{"compound": "MoRu7", "space_group": "Cmm2, no. 35", "system": "W substituting for Mo (W_Mo), site fraction 1/4", "method": "PBEsol", "substitution energy [eV]": -0.02}
{"compound": "LaFe2Si2", "space_group": "I4/mmm, no. 139", "system": "(101)-oriented surface, 15.0 Å thin film", "method": "rVV10", "remark": "doubtful", "density of states within about 0.2 eV of the Fermi level [states/eV per atom]": 0.934}
{"compound": "GaAlN2", "space_group": "P3m1, no. 156", "system": "(11-20)-oriented surface, 6.3 Å thin film", "method": "PBE", "calculated band gap [eV]": 2.14}
{"compound": "Al2BN3", "system": "sheet", "method": "PBEsol", "electron affinity [eV]": 2.10}
{"compound": "CsCl-type cesium bromide", "system": "Se substituting for Br (Se_Br), site fraction 1/16", "method": "PBEsol", "net spin moment of the cell [μB]": 0.997, "largest spin moment on one atom [μB]": 0.469}
{"compound": "WRu", "space_group": "R-3m, no. 166", "system": "(11-20)-oriented surface, 6.9 Å thin film", "method": "r2SCAN+SOC", "remark": "doubtful", "density of states within about 0.2 eV of the Fermi level [states/eV per atom]": 0.919}
{"compound": "Ta2Nb2MoWP6", "space_group": "Amm2, no. 38", "method": "rSCAN", "remark": "doubtful: it includes the strain energy of another functional's geometry", "formation energy [eV per atom]": -0.93}
{"compound": "TiH2", "system": "(111) film, about 10 Å thick, with F for the outermost H", "method": "PBE", "density of states within about 0.2 eV of the Fermi level [states/eV per atom]": 0.700}
{"compound": "RhNiAs", "space_group": "P4/nmm, no. 129", "system": "neutral Ni vacancy (V_Ni), supercell of 24 atoms", "method": "PBEsol", "density of states within about 0.4 eV of the Fermi level [states/eV per atom]": 0.265}
{"compound": "MoRu", "space_group": "P-6m2, no. 187", "system": "(11-20)-oriented surface, 6.8 Å thin film", "method": "PBEsol", "mean distance to the nearest neighbour [Å]": 2.580, "distance between the film's outermost nuclei [Å]": 5.287, "shortest distance between two atoms [Å]": 2.552}
{"compound": "RbZn4As3", "space_group": "P4/mmm", "system": "neutral Zn vacancy, 32-atom cell, from the pure elements", "method": "PBEsol", "remark": "doubtful", "formation energy [eV]": 0.87}
{"compound": "PbSb2Te4", "system": "Ag substituting for Pb (Ag_Pb) in a sheet, site fraction 1/4", "method": "PBEsol", "lattice constant a [Å]": 4.273, "height between the outermost atoms [Å]": 11.08, "mean distance from the doped site to its 6 nearest neighbours [Å]": 2.990, "change in area per atom [%]": -1.470}
{"compound": "wurtzite LiBr", "space_group": "P63mc", "system": "Na substituting for Li, 1 in 18", "method": "PBEsol", "substitution energy [eV]": 0.19}
{"compound": "Ge7Si3", "space_group": "Cm, no. 8", "system": "neutral Ge vacancy (V_Ge) (site 1 of 7), supercell of 30 atoms", "method": "r²SCAN", "remark": "doubtful", "net spin moment of the cell [μB]": 0.257, "largest spin moment on one atom [μB]": 0.058}
{"compound": "Pt", "system": "(111) film, about 9 Å thick, with Rh for the outermost Pt", "method": "PBE", "mean distance to the nearest neighbour [Å]": 2.731, "height between the outermost atoms [Å]": 6.702, "distance from a replaced site to the nearest atom of the rest of the film [Å]": 2.731}
{"compound": "CuCr2Se4", "space_group": "I41/amd, no. 141", "system": "Zn substituting for Cu (Zn_Cu), site fraction 1/4", "method": "PBEsol", "density of states within about 0.4 eV of the Fermi level [states/eV per atom]": 0.308, "spin polarisation near the Fermi level [%]": 71.07, "net spin moment of the cell [μB]": 21.21, "largest spin moment on one atom [μB]": 2.653}
{"compound": "Ge4H", "system": "2D slab, F-terminated in place of the outermost H", "method": "revPBE+D3(BJ)", "ionization potential [eV]": 6.99}
{"compound": "ReSTe", "space_group": "I-4m2, no. 119", "system": "neutral S vacancy (V_S), relative to the pure elements, supercell of 24 atoms", "method": "PBE", "remark": "doubtful: it includes the strain energy of another functional's geometry", "formation energy [eV]": 3.61}
{"compound": "hexagonal rhenium diboride", "method": "r²SCAN", "density of states within about 0.4 eV of the Fermi level [states/eV per atom]": 0.208}
{"compound": "GeSiO4", "space_group": "Pmn21, no. 31", "method": "LAK", "remark": "doubtful: it includes the strain energy of another functional's geometry", "formation energy [eV per atom]": -2.32}
{"compound": "FeTi2S4", "space_group": "C2/m, no. 12", "system": "(001)-oriented surface, 15.0 Å thin film", "method": "LDA", "remark": "doubtful", "work function [eV]": 5.24}
{"compound": "W2S3Se", "space_group": "P3m1", "method": "PBE+rVV10L", "calculated widest gap near the Fermi level [eV]": 0.816, "calculated gap between filled and empty levels [eV]": 0.816}
{"compound": "HfZrN2", "space_group": "P4/mmm, no. 123", "system": "(110)-oriented surface, 4.6 Å thin film", "method": "MACE-MPA-0 (machine-learned potential)", "surface energy [J/m²]": 1.35}
{"compound": "Ga4TeSe3", "space_group": "P3m1, no. 156", "system": "S substituting for Se (S_Se) (site 6 of 6), site fraction 1/18", "method": "PBE+D3(BJ)", "lattice constant a [Å]": 3.852, "lattice constant c [Å]": 32.18, "mean distance from the doped site to its 3 nearest neighbours [Å]": 2.399, "change in volume per atom [%]": -0.456}